Computed values

crystal, symmetry, system, functional, result
orthorhombic Cs2Pt3USe6, "Fmmm, no. 69", -, r2SCAN+rVV10 and PBEsol+U, high-frequency dielectric constant 7.61; ionic permittivity 5.44; refraction index 2.76; birefringence 0.721; reflectivity below the band gap 0.219; electronic polarizability volume 56.6 Å³ per formula unit
orthorhombic La2ZrS5, "Pnma, no. 62", -, DFT-r2SCAN, main Raman peak position 325 cm^-1; area percentage of the strongest Raman peak 13; scattering efficiency per unit path length and solid angle of the strongest Raman peak 380 ×10⁻⁹ per cm per sr; Raman scattering efficiency dS/dΩ summed over all modes 2800 ×10⁻⁹ per cm per sr; average high-frequency dielectric constant ε∞ 8.19
triclinic WO3, P-1, -, DFT-r2SCAN, frequency of the highest polar LO mode 1047 cm^-1
monoclinic ordered In0.5GaAl0.5O3, "C2/c, no. 15", evaluated at temperature T = 300 K, DFT-r2SCAN, 50% thermal conductivity accumulation frequency 69 cm^-1; 90% thermal conductivity accumulation frequency 158 cm^-1
monoclinic ordered Sn0.75Ge0.25S, "Pm, no. 6", evaluated at temperature T = 600 K, r2SCAN+rVV10, κL along b 2.0 W m-1 K-1
TeSe2, C2, at 300 K, r2SCAN+rVV10, median heat-carrier speed in the least thermally conductive direction 0.95 km/s; median τ of heat-carrying phonons along the direction of lowest κ 9.6 ps
double perovskite NaCa2IO6, -, conduction-band electrons, HSE06 + SOC, Seebeck coefficient at 600 K and a carrier concentration of 1e+18 cm⁻³ -532 uV/K; Seebeck coefficient at 600 K and a carrier concentration of 1e+19 cm⁻³ -335 uV/K; Seebeck coefficient at 600 K and a carrier concentration of 1e+20 cm⁻³ -154 uV/K; Seebeck coefficient at 600 K and a carrier concentration of 1e+21 cm⁻³ -42 uV/K
monoclinic C2H4AgN5O5, "Cc, no. 9", -, r2SCAN and r2SCAN+rVV10, high-frequency dielectric constant 2.88; ionic permittivity 2.68; refraction index 1.70; birefringence 0.163; reflectivity below the band gap 0.067; electronic polarizability volume 15.1 Å³ per formula unit
tetragonal Li6MoN4, "P4_2/nmc, no. 137", evaluated at temperature T = 600 K, DFT-r2SCAN, 50% thermal conductivity accumulation frequency 86 cm^-1; 90% thermal conductivity accumulation frequency 353 cm^-1
orthorhombic BaSc2S4, "Pnma, no. 62", -, DFT-r2SCAN, centre of the most intense infrared absorption band 265 cm^-1; IIR of the strongest band 769 km/mol; infrared intensity sum 4722 km/mol; frequency of the highest polar LO mode 379 cm^-1
hexagonal Zr6RuSb2, "P-62m, no. 189", -, PBEsol + SOC, temperature coefficient of resistivity at 300 K 0.35 % per K; electrical resistivity at 77 K 18 μΩ-cm; 300 K resistivity of a 8 nm line along the most conductive of the three axes 61 μΩ-cm; current-weighted electron mean free path at 300 K 1.7 nm; Drude relaxation time at 300 K 5.3 fs; electronic thermal conductivity from the Wiedemann–Franz law at 300 K 7.3 W m-1 K-1
C3H5NS2, P-1, -, r2SCAN+rVV10, average on-site harmonic force constant for carbon 702 N/m; average on-site harmonic force constant for hydrogen 228 N/m; average on-site harmonic force constant for nitrogen 790 N/m; average on-site harmonic force constant for sulfur 243 N/m